Q: What does LDA+SOC give for Ti3MoW2Se12 (space group P-62m, no. 189) (remark: doubtful: it includes the strain energy of another functional's geometry)?
A: The formation energy referenced to the P-6m2 phases of TiMoSe4 and TiWSe4 is -0.869 meV/atom.